Calculated properties

r2SCAN+U gives Sr₃Fe₂ZrO₉ [P3̄m1] an absorption cross section per unit volume of a small sphere in water from 400 to 700 nm of 11 μm²/μm³ and an absorption cross section per unit volume of a small sphere in water from 700 to 1350 nm of 13 μm²/μm³. r2SCAN shifted to the HSE06 gap predicts that BaSrPuO₆ [P312] has a calculated E_onset − Eg of 0.05 eV, an E_onset (direct absorption, α = 10/μm) of 3.70 eV, a coefficient of direct absorption for 589 nm light of 0.00 per μm and a theoretical maximum power conversion efficiency of a 0.5 μm thick solar cell from direct absorption of 10.3 %. DFT-HSE06 gives Fr₂SeO₃ [P3̄m1] a calculated direct band gap of 5.44 eV, a calculated electronic band gap Eg with SOC included of 5.31 eV and a calculated lowest direct energy gap with spin–orbit effects of 5.40 eV. r2SCAN+SOC predicts that Bi2OF4 [C2/c] has a valence-band spin-splitting energy of 0.00 meV, a valence-band spin-splitting constant of 0.00 eV Å, an energy separation of the spin-split conduction bands of 0.00 meV and a spin-splitting parameter α of the conduction band of 0.00 eV Å. DFT-r2SCAN gives Zr2NiAl5 [Pbam] a Zr 4d partial density of states at the Fermi level per eV per Zr atom of 0.62, a Ni 3d partial density of states at the Fermi level per eV per Ni atom of 0.51 and an Al 3p partial density of states at the Fermi level per eV per Al atom of 0.13. r2SCAN+U predicts that ZnVO(PO₄) [C2/c] has a distance to the convex hull of 24 meV atom⁻¹ and a ρ_calc of 4.11 g/cm^3. DFT-r2SCAN predicts that La3Sc [I4/mmm] has a width of the hyperbolic region of 0.00 eV and a mean interband ε″ (800–2500 nm) of 60. DFT-r2SCAN gives Y₇Ir₂Se₂ [Imm2] an Y 4d partial density of states at the Fermi level per eV per Y atom of 0.66, an Ir 5d partial density of states at the Fermi level per eV per Ir atom of 0.20 and a Se 4p partial density of states at the Fermi level per eV per Se atom of 0.030. DFT-r2SCAN gives LaZr₃N₄ [P6₃/mmc] an imaginary part of the dielectric constant due to interband transitions at 3 eV of 2.5 and an imaginary part of the dielectric constant due to interband transitions at 5 eV of 6.2. DFT-r2SCAN predicts that Co₃Ni₂ [R3̄m] has a number of electrons in occupied 3d states per Co atom of 7.7, an EF-referenced center of mass of the occupied Co 3d partial DOS of -2.97 eV, a number of electrons in occupied 3d states per Ni atom of 8.8 and an EF-referenced center of mass of the occupied Ni 3d partial DOS of -2.41 eV. r2SCAN+U gives Sr₃CoRhO₆ [C2/c] a me* (DOS) of 12 m0, a Nc at 300 K of 1.1e+21 per cm³, a ΔE to next CB (same spin) of 0.00 eV, an energy separation to the opposite-spin conduction band minimum of 2.36 eV, a mh of 4.9 m0 and a hole density-of-states effective mass of 4.6 m0. DFT-r2SCAN gives ScMgIrPt [F4̄3m] a V/N of 16.0 A^3/atom.